Calculated properties

hexagonal lanthanum(III) oxide, Co_i center by hybrid DFT (HSE06) (remark: a lower state may be missing; this method missed its lab check on levels) => zero-phonon line for electron capture in charge state +2 2.80 eV, Franck–Condon shift for electron capture at charge +2 0.95 eV, mean energy of the phonons coupled to electron capture by a center of charge +2 51 meV, S (Huang–Rhys, lower bound) for e⁻ capture at q = +2 18.5, classical ΔEb for nonradiative electron capture at charge +2 0.91 eV, peak photon energy emitted if electron capture by the +2 charge state is radiative 1.86 eV
monoclinic hafnium dioxide, Sc_Hf–Ta_Hf center, charge 0, atom: O with 1 Ta at 1.93 Å, 1 Hf at 2.08 Å and 1 Sc at 2.23 Å, 1.9 Å from the defect by PBEsol ΔSCF on r²SCAN geometries (remark: such values missed their lab check) => O 1s core-level shift relative to the same site in the perfect crystal 0.14 eV, O 1s BE shift referenced to the mean over O sites in the pristine host -0.09 eV
gas-phase proton-transfer reaction SiBr3OH + H2O → SiBr2(OH)2 + HBr by PW6B95-D3(BJ)//ωB97X-D3(BJ) (remark: the same calculation in ωB97M-V missed its lab check on activation energies; part of the path wasn't followed, so the barrier may be higher) => enthalpy barrier at 298 K with respect to the free reactants on the singlet potential energy surface 53.5 kJ/mol
zinc-blende InP (F-43m), Si on In's site next to interstitial H, charge +1, spin 1/2, about C3v symmetry, nucleus: P with 4 In at 2.55 to 2.56 Å, 8.67 Å from the atom with the most spin, mean of 3 alike by PBEsol on HSE06 geometries (remark: this charge is never the stable one) => net spin within the atom's Voronoi cell 0.017 electrons
TS of the ligand exchange WO2Cl2(g) + SiH2I2(g) → WO2ClI(g) + SiH2ClI(g), singlet reaction channel by ωB97X-D3(BJ) => imaginary frequency magnitude 111 cm-1, Hirshfeld fragment charge (first reactant) -0.12 e
clean Ag(111) surface after uptake of 27.8 F atoms/nm², reaction F(g) → F(surface), 0.86 nm² surface cell by rev-vdW-DF2//r²SCAN+rVV10 (remark: r2SCAN+rVV10 missed its lab check; a rebuilt layer, which a real surface needn't reach) => mean reaction energy between zero coverage and this coverage -3.34 eV
Al atom replacing Si at the coincident-lattice interface between tetragonal MoSi2(110) and the Si-terminated (111) face of 3C-SiC, area per solute 0.71 nm², supercell with 4:9 surface cells, rotation angle 0.1°, in-plane strains in SiC of -2% and -2.3% by DFT (r2SCAN) (remark: this method missed its lab check; an idealized interface, with no sites tried inside the SiC) => solute-induced change in the work of separation per solute atom in the Rice-Wang model, solute on the MoSi2 side after fracture (negative = embrittling) -0.20 eV, change in ideal work of separation per unit area on solute segregation, solute remaining on the MoSi2 surface -0.05 J/m2
bare Ru(0001), band of the symmetric N-C stretch of CH3 bonded to N (4 modes per cell) at the reacting site after the step Hf(NMe2)4 → Hf(NMe2)3* + NMe2*, 1.0 nm² cell by rev-vdW-DF2 (remark: such values missed their lab check in r2SCAN+rVV10; the product may have lower forms) => mean harmonic wavenumber weighted by IR intensity 934 cm-1
amorphous SiO2 with 4.1 Si-CH3 groups/nm², surface Si atom (bonded to 4 O, and to F of the adsorbate; 3.3 Å below the adsorbate-free surface's top heavy atom) beside adsorbed atomic F, adsorbed at an areal density of 0.69/nm² by r²SCAN+rVV10 (remark: one small patch, and a learned potential made the glass; at best metastable, as a reacted form is lower) => distance from Si to its nearest bonded O neighbour 1.64 Å, length of the longest silicon–oxygen bond 1.77 Å, Si(surface)-F(adsorbate) bond distance 1.60 Å
bare bixbyite Y2O3(111), surface Y atom (bonded to 5 O, and to Cl of the adsorbate; 1.3 Å below the adsorbate-free surface's top heavy atom; one of 2 alike) beside intact adsorbed MoO2Cl2, coverage 0.52 per nm² by HSE06 ΔSCF on r²SCAN+rVV10 geometries (remark: its lab check passed, but had no case like this; partly dissociated, with a bond stretched by over 18%; at best metastable, as a reacted form is lower; less sure for a transition metal in a compound) => Y 3d5/2 chemical shift referenced to the substrate's own Y 3d5/2 line 0.30 eV
beryllium-doped HfO2, antipolar orthorhombic phase (Pbca), 3.12% of cation sites doped, 1.56% of oxygen sites vacant as compensation, on a (001) polar-phase template at +2% epitaxial strain, in its own energetically favored orientation, one Hf31BeO63 quasirandom configuration by r²SCAN+rVV10 => Q_Bader(Be), mean 1.76 e, Q_Bader(Hf), mean 2.73 e, Q_Bader(O), mean -1.37 e
reaction CH2NH2* → CH2NH* + H* on Al-terminated D023-ZrAl3(110) by rev-vdW-DF2 (remark: this method missed its lab check) => reaction barrier measured from the adsorbed reactant 1.39 eV
hydroxylated rutile SnO2(110), with 4.7 terminal OH and 4.7 bridging OH per nm², ordered monolayer of the aminosilane C14H16F17NSi (O-H* + R-SiMe2(NMe2) → O-SiMe2R* + HNMe2, R = 1H,1H,2H,2H-perfluorodecyl), 2.33 molecules per nm², 1 per cell by rev-vdW-DF2 (remark: this kind of calculation missed its lab check; sensitive to the slab's thickness) => molecular layer thickness, taken as the vertical distance from the uncoated surface's top atom to the layer's top atom, H not counted 11.5 Å
Al(CH3)Cl2 on Al-terminated NiAl(100) by rev-vdW-DF2 => shortest bond between an Al atom of the adsorbate and an Al atom of the surface 2.54 Å, smallest bond length between Cl of the adsorbate and Al of the surface 2.34 Å, Al–C bond length in the adsorbate 1.96 Å, C–H bond length in the adsorbate 1.10 Å, Al–Cl bond length in the adsorbate 2.39 Å
w-aluminium nitride, Zr_Al–V_Al center, spin-1/2 center with charge -1 and roughly C1 symmetry by r²SCAN on HSE06 geometries => net spin magnetization summed over all Al sites 0.01 electrons, net spin magnetization summed over all N sites 0.99 electrons, net spin magnetization summed over all Zr sites 0.00 electrons
amorphous In-Ga-Zn-O (In:Ga:Zn = 2:3:1), O atom (bonded to 1 In and 2 Ga; 3.84 Å from the defect) at an O vacancy (charge 0; the missing O was bonded to 3 In; nearest metals In at 1.4 Å, In at 2.1 Å, In at 2.2 Å, Ga at 3.1 Å and Zn at 3.3 Å) by DFT (r2SCAN) (remark: such values missed their lab check; a learned potential made the glass; the sign means little, as η is near 1) => ¹⁷O NMR quadrupolar coupling parameter C_Q 5.33 MHz, asymmetry parameter η of the electric field gradient tensor 0.99
CH3CH(CH3)N(a) → CH3C(CH3)N(a) + H(a) on the Al-terminated (10-11) face of Ni2Al3 by rev-vdW-DF2 => C-H separation at the saddle point for the dissociating bond 1.60 Å, magnitude of the TS imaginary frequency with the slab atoms held fixed 614 cm-1, net adsorbate charge at the transition state from Bader analysis -1.64 e, ZPE correction to the forward barrier -0.16 eV
wurtzite gallium mononitride (P63mc, hexagonal), Cd_Ga–Ga_i center, charge +1, spin 1/2, about Cs symmetry, nucleus: N with 4 Ga at 1.94 to 1.95 Å, 4.88 Å from the atom with the most spin by hybrid DFT (HSE06) (remark: this charge is never the stable one; the sign means little, as η is near 1) => ¹⁴N NQCC 0.19 MHz, ηQ 0.91
an N vacancy with added S near the interface of Si3N4 on the polar faces of GaN, 1.4 Å into the GaN from interface 1, the Ga face, (0001), of GaN against Si3N4 by hybrid DFT (HSE06) (remark: one site in one model) => total spin magnetisation in charge state -1 0.00 Bohr magnetons, nearest-neighbor distance of the S atom, to Ga, charge state -1 2.191 Å, IAO charge of the S atom, charge state -1 -0.14 e
clean C54-TiSi2(001), surface Si atom (bonded to Si and 4 Ti, and to B of the adsorbate; 0.2 Å below the adsorbate-free surface's top heavy atom) beside intact adsorbed BMe3, adsorbed at an areal density of 0.64/nm² by r²SCAN ΔSCF on r²SCAN+rVV10 geometries (remark: its lab check passed, but had no case like this; the thin slab distorts; the surface is metastable, as it has a lower form; a bond of the surface opens) => Si 2p3/2 core-level binding energy relative to EF (calibrated against one experimental peak) 98.81 eV, Si 2p3/2 chemical shift referenced to the substrate's own Si 2p3/2 line -0.17 eV, initial-state Si 2p3/2 chemical shift referenced to the substrate signal -0.12 eV, final-state (screening) contribution to the Si 2p3/2 binding energy shift from the substrate line -0.05 eV
gaseous SbF2, name: antimony difluoride by binary-encounter-Bethe (BEB) theory on G0W0 levels//ωB97X-D3(BJ) (remark: not checked against measurements) => Maxwellian electron-impact ionization rate coefficient at Te = 2 eV 1.8e-16 m³/s, Maxwellian electron-impact ionization rate coefficient at Te = 3 eV 1.2e-15 m³/s, Maxwellian electron-impact ionization rate coefficient at Te = 5 eV 7.6e-15 m³/s, Maxwellian electron-impact ionization rate coefficient at Te = 10 eV 4e-14 m³/s
BN (F-43m), vacancy of B, net spin 3 μB at charge 0 and 2 μB at charge -1 by DFT (r2SCAN) => generalized coordinate change ΔQ, charge states 0/-1 0.46 amu^½ Å, maximum atomic displacement between charge states 0 and -1 0.05 Å
diamond (carbon), Sn_C–C_i center, lowest-energy configuration for each charge state by DD-r²SCAN (remark: depends on the cell's size) => P_min (q = +1, EF at VBM), lowest principal value of the elastic dipole tensor Pij (P > 0 for expansion) 55.4 eV, middle eigenvalue of the elastic dipole tensor, charge state +1, EF at the valence band maximum (positive for lattice expansion) 66.4 eV, P1 in the +1 charge state for EF = Ev (elastic dipole principal values ordered P1 ≥ P2 ≥ P3, positive for dilatation of the crystal) 110.5 eV
a-SiOC (9 at.% C, H-free, Si42C10O64 supercell), reaction Si-O + CH3OH → Si-OCH3 + H-O of one molecule with one Si-O bond, one typical bond, r = 1.66 Å, θ(Si–O–Si) = 129°, nearest neighbors of attacked Si: 3 O and 1 C, of leaving O: 2 Si by PBE0-D3(BJ) on r²SCAN+rVV10 geometries (remark: barely checked against measurements; the glass is a bond-switching model; probably about 0.2 eV too low, to judge by coupled cluster on molecules) => energy of the transition state with respect to the separated reactants (free molecule and glass) 1.80 eV, barrier to reaction from the molecule's energetically most favourable state beside the bond 2.39 eV